Calculated properties

formula & space group & case & theory & calculated band-gap energy [eV] & measured \\
\hline
triclinic MgH₂MoO₅ & P1̄, triclinic & ε_[001] = -1%, uniaxial & DFT (LDA) & 3.87 & - \\
InSbSe₂Te & - & two-dimensional crystal, with the lattice vectors of BiSbSe₂Te & hybrid DFT (HSE06) & 1.16 & - \\
ScAl2N3 & Cmc21 & - & B3LYP & 4.68 & - \\
rhombohedral lanthanum bismuth scandium oxide (LaBiSc₂O₆) & R32, rhombohedral & - & PBEsol+U & 1.83 & - \\
tetragonal cobalt palladium silicide (CoPdSi₄) & I4₁/amd, tetragonal & - & PW91 & 0.00 & - \\
trigonal Sn₂Ge₇C₃ & P3m1, trigonal & - & r2SCAN+rVV10 & 0.00 & - \\
monoclinic cadmium zinc telluride (Cd₃ZnTe₄) & Pm, monoclinic & - & HSE06@PBE & 1.45 & - \\
rhombohedral In₂PSb & R3m, rhombohedral & under biaxial strain of +2% in the (0001) plane, other dimensions fixed & DFT-PBE & 0.00 & - \\
orthorhombic SiO₂ & Ima2, orthorhombic & under biaxial strain of -3.6% in the (001) plane, other dimensions fixed & revPBE+D3(BJ) & 5.80 & unstrained SiO2 (phase not stated): band gap = 9.0 eV (300 K) \\
hexagonal indium aluminum sulfide (InAlS₃) & P6₃/mmc, hexagonal & P = 6 GPa & HSE06@PBE & 2.40 & - \\
monoclinic GeSi₂N₄ & P2₁/m, monoclinic & +1.6% strain along [010], no Poisson relaxation & revPBE & 3.57 & - \\
tetragonal strontium zirconium hafnium oxide (Sr₂ZrHfO₆) & P4/mmm, tetragonal & with the lattice vectors of Sr₂ZrTiO₆ & DFT-PBE & 3.61 & - \\